DFT (PBEsol) gives Hf3ZrS8 in P1 a calculated electronic band gap of 0.9 eV.

DFT (PBE) gives the (11-20) facet of Ga2NP in R3m (d_slab = 3.6 Å) an ionization potential (IP) of 5.7 eV.

MS2 predicts that a (111) surface slab of Mo (film thickness ~13 Å) has an electronic DOS in a window of about ±0.2 eV centered on the Fermi energy of 0.811 states/eV per atom.

rev-vdW-DF2 gives CrFeBr6 in R3 (remark: not the ground state) an a-axis length of 6.363 angstrom, a c lattice constant of 18.25 angstrom, a mass per unit volume of 4.571 g/cm^3, a ⟨dNN⟩ of 2.509 angstrom and a mean interlayer distance of 6.085 angstrom.